Formula & Symmetry & Case & Theory & Result \\
\hline
SnGeBi4Te8 & - & sheet, +3% uniaxial strain in its plane, at right angles to a shortest lattice vector & GLLB-SC & hole conductivity effective mass (directional harmonic mean) 0.399 m₀ \\
ZrSn$_3$S$_8$ & - & freestanding sheet & WC & hole conductivity effective mass (directional harmonic mean) 0.349 m₀ \\
defect chalcopyrite cadmium gallium selenide & I$\bar{4}$, tetragonal & -0.75% biaxial strain parallel to (110) & PBE & hole conductivity effective mass (directional harmonic mean) 0.318 m₀; strain energy per atom 0.795 meV per atom; avg. in-plane stress (+ = tension) -0.512 GPa \\
tetragonal Mg$_2$ZnO$_3$ & I4/mmm, tetragonal & +0.8% biaxial strain parallel to (001) & PBEsol & hole conductivity effective mass (directional harmonic mean) 0.852 m₀; strain energy per atom 0.989 meV per atom; avg. in-plane stress (+ = tension) 2.301 GPa \\